Within r2SCAN, Mg2Zn3SSe4 (R3m) (+1.6% biaxial strain in the (10-10) plane) is found to have a strain energy of 3.816 meV per atom and an avg. in-plane stress (+ = tension) of 1.614 GPa.
Within r2SCAN, Hf2ZrIr6Pt3 (C2/m) (-1.5% biaxial strain in the (001) plane) is found to have an average DOS within approximately ±0.4 eV of the Fermi level of 0.453 states/eV per atom, a strain energy of 14.44 meV per atom and an avg. in-plane stress (+ = tension) of -10.29 GPa.
Ti2IrGe5 (titanium iridium germanide) (C222) was studied in HISS+SOC, where its calculated energy gap equals 0.00 eV.
Within r2SCAN+D3(BJ), BeZn3Te4 (beryllium zinc telluride) (P-4m2) is found to have a heat of formation of -0.49 eV atom⁻¹.
Within PBEsol, Y2SeH4 (R-3m) (remark: doubtful) is found to have a ⟨ε∞⟩ of 8.969 and an isotropically averaged refractive index n(λ → ∞) of 2.995.
LuRh3B2 (lutetium rhodium boride) (P6/mmm) was studied in SOGGA, where its heat of formation equals -0.74 eV atom⁻¹.
RbLiSnCl6 (rubidium lithium tin chloride) (P312) (-1.6% (0001) biaxial strain) was studied in PBEsol, where its calculated direct gap Eg,dir equals 3.040 eV.
Within PBEsol, Si5GeSn4 (I-4m2) is found to have a volume of 25.8 A^3/atom.
Ca2BiBr (calcium bismuth bromide) (R-3m) (-1% uniaxial deformation along [0001]) was studied in HSE06, where its calculated energy gap equals 1.17 eV.
Within HSE06, ScAlN2 (P4/nmm) (at 1.5 GPa) is found to have a relative volume change of -0.647 %.
HgCd2S2Se (R3m) was studied in r2SCAN, where its lowest ω_opt(Γ) (< 0 if imaginary) equals 24.26 1/cm.
TiSi2C3 (P3m1) (-3% uniaxial deformation along [0001]) was studied in PBEsol, where its strain energy equals 12.59 meV per atom and its σ (uniaxial, tension positive) equals -11.83 GPa.
Within HSE06, Fe2RuAl3 intermetallic (P4/mmm) (remark: doubtful: it relaxed to a cell whose proportions differ from the given one's by over 8%) is found to have a magnetization M of 0.87 μ_B/atom.
Within HSE06, Zr2Si2TeSe (P4mm) (-1% biaxial strain in the (110) plane) is found to have a calculated energy gap of 0.00 eV.
Within PBEsol, CaAu2 intermetallic (Imma) is found to have an average DOS within approximately ±0.2 eV of the Fermi level of 0.318 states/eV per atom.
Within mBEEF, Ba2BeN2 (barium beryllium nitride) (I4/mmm) (+1.5% uniaxial deformation along [100]) is found to have a strain energy of 0.920 meV per atom and a σ (uniaxial, tension positive) of 1.200 GPa.
Within r2SCAN, Mn2Fe4AlSn5 intermetallic (Immm) is found to have a ρ_calc of 7.322 g/cm^3, a mean nearest-neighbor separation of 2.630 Å, an a-axis length of 5.239 Å, a b lattice parameter of 9.005 Å, a unit cell dimension c of 9.171 Å and an avg. distance from Sn to its 6 NNs of 2.706 Å.
Within r2SCAN, Ti3WC2As2 (P3m1) is found to have a calculated energy gap of 0.00 eV.
TiNb2Mo (Fm-3m) was studied in LDA, where its B0 equals 195 GPa.
Within r2SCAN+SOC, TaHfV2N4 (tantalum hafnium vanadium nitride) (Pmm2) (at the lattice parameters of TaNbV2N4) is found to have a calculated energy gap of 0.00 eV.
BiSbSTe2 (Cm) (+1% uniaxial deformation along [010]) was studied in PBEsol+D3, where its calculated direct gap Eg,dir equals 0.335 eV.
YScAsTe (R3m) was studied in AM05, where its volume equals 24.1 A^3/atom.
MgLi2SnSSe3 (Cm) was studied in PBEsol, where its shear modulus (VRH average) equals 13.45 GPa, its Hill-averaged Young's modulus equals 35.83 GPa, its Poisson's ratio (Hill) equals 0.332, its isotropic aggregate VP equals 3.831 km s⁻¹ and its transverse sound velocity vt of the polycrystalline aggregate equals 1.920 km s⁻¹.
Within optB88-vdW, CuPd2In (Fm-3m) is found to have a lowest ω_opt(Γ) (< 0 if imaginary) of 126.7 1/cm.
Mg6ZnO7 (magnesium zinc oxide) (R-3m) was studied in PET-MAD-S 1.6 (machine-learned potential) (remark: without LO-TO splitting), where its highest phonon wavenumber at q = 0 (without LO–TO splitting) equals 717 1/cm.
Al2PSbO8 (Cmmm) was studied in LDA, where its low-frequency dielectric constant equals 11.7.
Hg3SSe2 (P3m1) (-2.4% uniaxial deformation along [11-20]) was studied in GAM, where its lowest ω_opt(Γ) (< 0 if imaginary) equals 16.52 1/cm.
Fe5Sn intermetallic (P-3m1) was studied in r2SCAN+SOC, where its average DOS within approximately ±0.2 eV of the Fermi level equals 0.509 states/eV per atom, its maximum atom-resolved spin moment equals 2.834 μB and its maximum on-site orbital magnetic moment (absolute value) equals 0.074 μB.
ordered Mg0.2Zn0.8Se (I-4m2) (-3% (001) biaxial strain) was studied in PBEsol, where its strain energy equals 9.907 meV per atom and its avg. in-plane stress (+ = tension) equals -2.364 GPa.
AlIn3P2AsSb (P1) was studied in PBEsol, where its CBM effective mass equals 0.05 m0.
Within PET-OMat-S (machine-learned potential), TeO2 (C2) (at a pressure of 6 GPa) is found to have an isotropic average of the lattice thermal conductivity tensor at room temperature of 3.296 W m⁻¹ K⁻¹ and a directionally averaged lattice thermal conductivity at room temperature without isotope scattering of 3.312 W m⁻¹ K⁻¹. As measured, TeO2 (paratellurite, P41212) at ambient pressure has a thermal conductivity of 3 W/(m K) (single crystal).
Within optPBE-vdW, PdAlO2 (palladium aluminum oxide) (P63/mmc) (at the lattice parameters of PdGaO2) is found to have an average DOS within approximately ±0.2 eV of the Fermi level of 0.158 states/eV per atom.